First-principles data

With PBEsol+SOC, we obtain for Ge substituting for Co in CsCl-type CoAl (substitution level 1/16) a DOS within ~0.4 eV of EF of 0.554 states/eV per atom, a total spin moment per cell of 1.522 μB, a maximum site-projected spin moment of 0.164 μB and a maximum absolute local orbital moment of 0.008 μB. With BEEF-vdW, we obtain for Bi substituting for Sn (4-fold site) in Ga1 La2 Rh4 Sn3 (space group #21) (substitution level 1/9) a DOS within ~0.4 eV of EF of 0.708 states/eV per atom. Calculations on In2 Pt2 Sr1 (space group #2) with DFT (PBEsol) yield a DOS within ~0.4 eV of EF of 0.475 states/eV per atom. With r2SCAN meta-GGA, we obtain for Cd substituting for Nb in D022 NbAl3 (Cd doping level: 6.25%) a DOS within ~0.4 eV of EF of 0.195 states/eV per atom. Calculations on PdCuZn2 (space group P4/mmm) with r2SCAN+rVV10 yield a DOS within ~0.4 eV of EF of 0.314 states/eV per atom. Calculations on Cu11 Y1 Zn1 (space group #2) with SOGGA yield a DOS within ~0.4 eV of EF of 0.376 states/eV per atom. Calculations on Nb substituting for Ti in Cu3Au-type TiIr3 (substitution level 1/8) with HSEsol yield a DOS within ~0.4 eV of EF of 0.479 states/eV per atom. Calculations on a neutral missing Mo atom in Mo1 W3 (space group #139) (32-site supercell) with r2SCAN+SOC yield a DOS within ~0.4 eV of EF of 0.467 states/eV per atom.